Calculated properties

rhombohedral Al₂AsSb(11-20) surface in R3m, thickness t = 12.7 Å / LAK / ionization potential 5.2 eV
trigonal HfLi₂F₆(10-10) surface in P-31m, thickness t = 17.2 Å / HSE06@PBE / ionization potential 10.6 eV
trigonal Ga₅InP₃As₃(10-10) surface in P31m, thickness t = 12.0 Å / PW91 / ionization potential 5.2 eV
3C-SiC(110) surface, hydrogen-terminated film, 13.9 Å thick / vdW-DF / ionization potential 5.4 eV
tetragonal Li₄NF(001) surface in I4₁/a, thickness t = 4.9 Å / DFT-PBEsol / ionization potential 2.5 eV
tetragonal CdBaPF(100) surface in P4/nmm, thickness t = 8.7 Å / DFT-PBE / ionization potential 3.7 eV
trigonal PbSn₂SeTe₂(11-20) surface in P3m1, thickness t = 6.6 Å / HSE06@PBE / ionization potential 4.6 eV
beta-TaNO(001) surface in P2₁/c, thickness t = 10.2 Å / DFT-PBEsol / ionization potential 7.0 eV
monoclinic ZrO₂(100) surface, thickness t = 10.1 Å / DFT-PBEsol / ionization potential 7.3 eV
hexagonal SnGe(10-10) surface in P6₃mc, hydrogen-terminated film, 11.2 Å thick / DFT-PBEsol / ionization potential 4.4 eV
BaHfN2 in R3m, (11-20) surface, 9.1 Å film / DFT-HSE06 / ionization potential 3.4 eV
LaOF in F-43m, (110) surface, 8.2 Å film / DFT-PBE / ionization potential 4.9 eV